Calculated properties

PtNiGe2 (Pmc21) (-1.2% biaxial strain in the (001) plane) was studied in DFT-PBE, where its volume per atom equals 15.2 Å^3/atom.
Ga2PAs (Ima2) was studied in GFN1-xTB (tight binding), where its volume per atom equals 23.2 Å^3/atom.